Simulation summary

Q: What does HSE06 hybrid DFT give for a Cd₂OS(110) slab (I4̄2d, tetragonal) (5.8 Å thick)?
A: The theoretical band gap is 2.4 eV.

Task: estimate the HSE06 hybrid DFT result for an IrGa₂(101̄0) slab (P6̄2m, hexagonal) (12.3 Å thick).
Answer: theoretical band gap 0.0 eV

Q: What does DFT-LDA give for a (010) film of SrLa5Ag6 (about 8 Å thick ({110} on the underlying cubic axes), with Au for the outermost Ag)?
A: The electron work function is 3.2 eV.

Task: estimate the MACE-MPA-0 (machine-learned potential) result for a neutral Si vacancy (site 2 of 3) in Y2Ir3AuSi4 (C222) (40-atom cell, from the pure elements).
Answer: formation energy 2.1 eV

Q: What does HSE06 hybrid DFT give for a LaMnSbO₆(112̄0) slab (P312, trigonal) (7.7 Å thick)?
A: The EA is 4.4 eV.

Q: What does PET-OMat-S (machine-learned potential) give for a Fe-on-vanadium substitution (Fe_V) (next to 3 Ge and 7 Si) in V₂Mo₂Ge₃Si₅ (Amm2, orthorhombic) (substituted fraction x = 1/6)?
A: The ΔE_sub is 0.8 eV.

Task: estimate the HSE06 hybrid DFT result for a Re-on-Y substitution (Re_Y) in zircon-type YVO₄ (substituted fraction x = 1/8).
Answer: theoretical energy separation between the highest filled and lowest empty states 2.404 eV, cell spin magnetic moment 4 Bohr magnetons and maximum spin magnetic moment on a single atom 1.699 Bohr magnetons

Task: estimate the r2SCAN meta-GGA result for Y₆BiSb₂O₆ (Fmmm, orthorhombic).
Answer: crystal density 6.047 g/cm3, ⟨d_NN⟩ 2.475 Å, length of lattice vector a 5.448 Å, b-axis length 13.35 Å, cell parameter along the c axis 16.34 Å and average distance from Bi to its 20 nearest neighbors 3.714 Å

Task: estimate the DFT (PBEsol) result for a Hg-on-In substitution (Hg_In) (site 1 of 2) in InGaAlSb₃ (P3m1, trigonal) (substituted fraction x = 1/6).
Answer: ΔE_sub 0.6 eV

Q: What does HSE06 hybrid DFT give for a Sc-on-Hf substitution (Sc_Hf) (13-fold site) in Hf₅Te₄ (I4/m, tetragonal) (substituted fraction x = 1/15)?
A: The electronic DOS in a window of about ±0.4 eV centered on the Fermi energy is 0.480 states/eV per atom.

Task: estimate the TM result for CsLiSeO₄ (F4̄3m, cubic) (remark: doubtful: it includes the strain energy of another functional's geometry).
Answer: formation energy per atom -1.5 eV atom⁻¹

Q: What does PET-OMat-S (machine-learned potential) give for a Sn-on-Al substitution (Sn_Al) (site 1 of 3) in RhCo₅Al₆ (P4/mmm, tetragonal) (substituted fraction x = 1/24)?
A: The ΔE_sub is 1.9 eV.